First-principles data

HSE06 on r2SCAN geometries predicts that the twinned slab bounded by two (111) twin boundaries three interplanar spacings apart in cubic BAs in F-43m, no. 216 (both faces together, repeated every 50 Å) (remark: not checked against measurements) has a theoretical bandgap of the fault-free crystal of 1.827 eV.

ωB97X-D3(BJ) predicts that gaseous ZrCl(NH2)2⁻ (singlet, anion of: diamidochlorozirconium) has a Hirshfeld partial charge on zirconium of -0.02 e, a Hirshfeld partial charge on chlorine of -0.38 e, a lowest Hirshfeld charge on a single amido ligand of -0.31 e and a maximum amido ligand charge (Hirshfeld) of -0.29 e.

r2SCAN with semicore states predicts that an In atom (bonded to 5 O at 2.08 to 2.19 Å) in amorphous indium zinc oxide with an atomic In:Zn ratio of 1:3 (defect-free, quenched sample 1) (remark: such values missed their lab check, which had only other elements; a learned potential made the glass) has a quadrupole coupling constant C_Q of ¹¹⁵In of 270 MHz.

HSE06 hybrid DFT predicts that Pt<sub>i</sub> in 4H-SiC (in its lowest form at each charge) (remark: not checked against measurements) has a thermodynamic transition level ε(+1/0) relative to the valence band maximum at a hydrostatic volumetric strain of -1.5% of 1.087 eV, a thermodynamic transition level ε(+1/0) relative to the valence band maximum at a hydrostatic volumetric strain of +1.5% of 1.061 eV, an ε(+1/0) − E<sub>VBM</sub> at -2% biaxial (001) strain of 1.155 eV, a (+1/0) charge transition level above the VBM at -1% strain under uniaxial stress along [100], most favorable defect orientation of 1.005 eV and a (+1/0) charge transition level above the VBM at +1% strain under uniaxial stress along [100], most favorable defect orientation of 0.955 eV.

r2SCAN + transition-state theory with r2SCAN vibrations predicts that the Ru adatom on hcp Ru(10-12) (ideal cut, lowest-energy termination) (remark: this method missed its lab check; uses lower magnetic states in which it wasn't relaxed) has a log10 D<sub>defect</sub> (cm²/s) at 300 °C, ⊥ [010] of -18.3, a log10 of the surface diffusivity δD_s perpendicular to [010] in cm³/s at 100 °C of -39.0, a log10 of the surface diffusivity δD_s perpendicular to [010] in cm³/s at 300 °C of -28.7 and a log10 of the surface diffusivity δD_s perpendicular to [010] in cm³/s at 400 °C of -25.8.

r2SCAN meta-GGA predicts that Na substituting for Ti in amorphous Ti<sub>42</sub>C<sub>17</sub>N<sub>41</sub> (mean over sites) (remark: a learned potential made the glass) has a Bader charge of Na of 0.81 e, a Bader atomic volume of Na of 6.7 Å3, a magnetic moment on Na of 0.0 Bohr magnetons and a d<sub>NN</sub> of Na of 2.16 Å.

rev-vdW-DF2 gives the surface reaction Cu(acac)2(ads) + H(ads) → Cu(acac)(ads) + Hacac(ads) on Cu(111) (Hacac: acetylacetone (enol), acac: acetylacetonate) (remark: this method missed its lab check; the saddle is only one stage's, and another may be higher; DFT didn't follow the whole path) an activation barrier with respect to the separately adsorbed reactants of 0.66 eV.

PBE0-D3(BJ)//ωB97X-D3(BJ) gives dissociative electron attachment to gas-phase TaOBr<sub>2</sub> yielding Br⁻ and TaOBr (remark: not checked against measurements; a ground state's spin is unsure) a reaction threshold energy from thermochemistry at 0 K of 1.28 eV.